{"formula": "a free-standing (010) film of 2 cation layers cut from polar orthorhombic (Pca21) HfO2", "case": "polar axis c, in-plane lattice relaxed, with areas as cut, bare", "xc": "r2SCAN+rVV10", "remark": "not checked against measurements; the film left that phase as it relaxed, and what it became depends on the search", "lower principal in-plane strain from the bulk's lattice (positive if tensile) [%]": -1.82, "higher principal in-plane strain from the bulk's lattice (positive if tensile) [%]": 5.59, "energy gained by relaxing the in-plane lattice [meV per cation]": 92.7}
{"formula": "unsupported (101) nanosheet comprising 8 cationic layers of orthorhombic Pca21-Hf0.5Zr0.5O2", "case": "polar c axis, alternating Hf and Zr planes, relaxed in-plane lattice parameters, as-cut areas used, clean surfaces labeled by the as-cut polarization", "xc": "r2SCAN+rVV10", "remark": "not checked against measurements; the film left that phase as it relaxed, and what it became depends on the search", "lower principal in-plane strain from the bulk's lattice (positive if tensile) [%]": -10.09, "higher principal in-plane strain from the bulk's lattice (positive if tensile) [%]": 4.80, "energy gained by relaxing the in-plane lattice [meV per cation]": 212.7}